{"formula": "NaLaHfSnO6", "sg": "R3", "xc": "LDA", "remark": "doubtful: it includes the strain energy of another functional's geometry", "alloy formation enthalpy from the R3 parent compounds NaLaSn₂O₆ and NaLaHf₂O₆ [meV/atom]": -11.49}